DFT results

At the optPBE-vdW level, Ca₂Ga₂Se₅ in P-3m1 shows a ΔHf of -1.22 eV atom⁻¹.
According to GGA-PBEsol, Y2ZrZn in P4mm has a softest optical mode frequency at q = 0 (negative if unstable) of 92.80 1/cm.
At the r²SCAN level, CdMg3ZnS2Te3 in Cm (-0.8% biaxial strain in the (001) plane) shows a softest optical mode frequency at q = 0 (negative if unstable) of 45.22 1/cm, a ⟨ε∞⟩ of 5.419 and a long-wavelength refractive index n∞ averaged over polarisation directions of 2.328.
At the evGW0@PBEsol level, Al3Sb2As in Cm shows a calculated lowest direct band-gap energy E_dir of 1.376 eV.
At the vdW-DF3-opt2 level, LaGa₂Al₂ in I4/mmm shows a ΔHf of -0.51 eV atom⁻¹.
At the HSE level, VPt2Se4Te2 in C2/m shows a net magnetization of 0.20 Bohr magnetons per atom.
At the PET-OMat-S (machine-learned potential) level, spinel CdIn2O4 in Fd-3m (+2% biaxial strain in the (110) plane) shows a strain energy of 7.150 meV/atom and a direction-averaged in-plane stress σip (positive for tension) of 3.943 GPa.
At the r²SCAN level, RbScPH in P63mc shows a softest optical mode frequency at q = 0 (negative if unstable) of 52.73 1/cm, a ⟨ε∞⟩ of 4.638, a long-wavelength refractive index n∞ averaged over polarisation directions of 2.154 and a birefringence (ne − no) of -0.382.
Experimentally, Cu3As (hexagonal) has a density of 8 g/cm³. At the r²SCAN level, Cu₃As in P6₃22 shows a calculated density of 7.393 g/cm³, a mean nearest-neighbour distance of 2.418 Å, a unit cell dimension a of 5.707 Å, a length of lattice vector c of 4.229 Å and a mean bond length between the As site and its 6 nearest neighbours of 2.418 Å.
According to HSE, PdSeO₄ in C2/c (uniaxial strain ∥ [100]: +1.2%) has a calculated energy band gap of 3.35 eV.
At the PET-OMAD-S (machine-learned potential) level, AgZrZn₂ in Amm2 shows a softest optical mode frequency at q = 0 (negative if unstable) of 59.55 1/cm.
At the HSE level, AlPd₂Ga in Cmcm (at the lattice parameters of MgPd₂Ga) shows a calculated energy band gap of 0.00 eV.
At the PET-MAD-S 1.6 (machine-learned potential) level, TaVWSi₆ in Fmm2 (remark: without LO-TO splitting) shows a highest Γ-point phonon frequency of 423 1/cm.
At the N12 level, La₂AsSe in P4/mmm shows a θD^el of 268.4 K.
At the r²SCAN level, KLiZn3O4 in Cm shows a ΔHf of -1.69 eV atom⁻¹.
At the HSE level, SnCGeSi₅ in Pmm2 shows a calculated energy band gap of 0.00 eV.
At the rVV10 level, BaAs2O4 in R-3m (remark: doubtful: two programs disagree under rVV10) shows an average electron effective mass of 1.90 m0.
According to MACE-MPA-0 (machine-learned potential), AlInS₂ in R-3m has a softest optical mode frequency at q = 0 (negative if unstable) of -52.77 1/cm.
At the GGA-PBEsol level, Ta₃In in P4/mmm shows an intrinsic resistivity at 300 K of 26.5 μΩ cm.
At the GGA-PBEsol level, Cu3Au-type NbIr₃ shows an electronic density of states near the Fermi level (within about 0.2 eV) of 0.394 states/eV per atom and an average electron speed at the Fermi level of 6.114 10⁵ m/s.
According to rev-vdW-DF2, ScZrV₂Bi₂ in I4mm has an electronic density of states near the Fermi level (within about 0.2 eV) of 0.771 states/eV per atom.
At the r²SCAN level, In2SbGaAlAs5 in Cm (remark: doubtful) shows a low-frequency dielectric constant of 18.6.
At the optB88-vdW level, ZnHgS₂ in I-42d shows a Voigt–Reuss–Hill shear modulus of 20.93 GPa, a Hill Young's modulus EH of 56.37 GPa, an elastic stiffness constant C11 of 81.72 GPa, an elastic stiffness constant C12 of 53.47 GPa, an elastic stiffness constant C13 of 52.33 GPa and an elastic stiffness constant C33 of 72.80 GPa.
According to PET-OMat-S (machine-learned potential), Ag₂BC₂ in I4/mmm has a Voigt–Reuss–Hill shear modulus of 19.92 GPa, a Hill Young's modulus EH of 55.25 GPa, an elastic stiffness constant C11 of 184.2 GPa, an elastic stiffness constant C12 of 138.2 GPa, an elastic stiffness constant C13 of 51.98 GPa and an elastic stiffness constant C33 of 62.45 GPa.